At the HSE level, Li2PbThS4 (P2/m) shows a theoretical direct band gap of 2.45 eV, a bandgap calculated with spin–orbit coupling (SOC) of 2.14 eV and a theoretical direct band gap with SOC of 2.43 eV. According to HSE, CaBe2As2 (P-3m1) has a theoretical direct band gap of 2.09 eV, a bandgap calculated with spin–orbit coupling (SOC) of 1.14 eV and a theoretical direct band gap with SOC of 1.98 eV. At the r²SCAN level, CaCdSiO4 (Pnma) shows a theoretical direct band gap of 3.15 eV. At the HSE level, Cs2CaPuO6 (Fm-3m) shows a theoretical direct band gap of 2.37 eV, a bandgap calculated with spin–orbit coupling (SOC) of 1.87 eV and a theoretical direct band gap with SOC of 1.87 eV. At the HSE level, CaCuScSeS2 (Cmcm) shows a theoretical direct band gap of 1.78 eV and a bandgap calculated with spin–orbit coupling (SOC) of 1.66 eV. At the HSE level, AgScSe2 (P2_12_12_1) shows a theoretical direct band gap of 1.67 eV and a bandgap calculated with spin–orbit coupling (SOC) of 1.67 eV. According to HSE, PbSn2GeBr8 (P2/m) has a theoretical direct band gap of 2.46 eV, a bandgap calculated with spin–orbit coupling (SOC) of 1.87 eV and a theoretical direct band gap with SOC of 2.18 eV. At the HSE level, Ra3CaPb2O6 (P-3m1) shows a theoretical direct band gap of 3.47 eV, a bandgap calculated with spin–orbit coupling (SOC) of 3.09 eV and a theoretical direct band gap with SOC of 3.34 eV. According to HSE, Na2CaIrO4 (P2/m) has a theoretical direct band gap of 1.36 eV. At the HSE level, LaFeTh2N5 (I4/mcm) shows a theoretical direct band gap of 0.46 eV. According to HSE, KSr2BiF8 (I4/mmm) has a theoretical direct band gap of 7.14 eV, a bandgap calculated with spin–orbit coupling (SOC) of 5.85 eV and a theoretical direct band gap with SOC of 5.98 eV. At the r2SCAN+rVV10 level, LaCeSe3 (Pnma) shows a theoretical direct band gap of 0.08 eV. According to HSE, NaLiYCl5 (C2/c) has a theoretical direct band gap of 6.33 eV and a bandgap calculated with spin–orbit coupling (SOC) of 6.32 eV. At the r2SCAN+rVV10 level, CsTlSeO4 (I-4) shows a theoretical direct band gap of 4.44 eV and a bandgap calculated with spin–orbit coupling (SOC) of 4.10 eV. At the HSE level, K2CuInCl6 (Fm-3m) shows a theoretical direct band gap of 1.26 eV, a bandgap calculated with spin–orbit coupling (SOC) of 1.25 eV and a theoretical direct band gap with SOC of 1.25 eV. At the HSE level, Ag2TeBr6 (R-3) shows a theoretical direct band gap of 2.93 eV, a bandgap calculated with spin–orbit coupling (SOC) of 2.52 eV and a theoretical direct band gap with SOC of 2.65 eV. According to HSE, TlSnVBr6 (P312) has a theoretical direct band gap of 1.01 eV and a bandgap calculated with spin–orbit coupling (SOC) of 0.86 eV. According to HSE, double perovskite Ba2MnMoO6 (Fm-3m) has a theoretical direct band gap of 2.38 eV. According to HSE, CsCaAs (P4/nmm) has a theoretical direct band gap of 2.52 eV and a bandgap calculated with spin–orbit coupling (SOC) of 2.27 eV. At the r²SCAN level, Na3DyBi2S6 (C2/m) (remark: 4f levels left out) shows a theoretical direct band gap of 2.63 eV. At the HSE level, HgSnTeO6 (P-31c) shows a theoretical direct band gap of 2.11 eV, a bandgap calculated with spin–orbit coupling (SOC) of 2.00 eV and a theoretical direct band gap with SOC of 2.05 eV. At the HSE level, C21H48N3NaZn (P1) shows a theoretical direct band gap of 4.02 eV and a bandgap calculated with spin–orbit coupling (SOC) of 4.02 eV. According to r2SCAN+rVV10, C15H19CoO (P-1) has a theoretical direct band gap of 2.87 eV. At the HSE level, Ag2CoAlF7 (P-1) shows a theoretical direct band gap of 3.26 eV.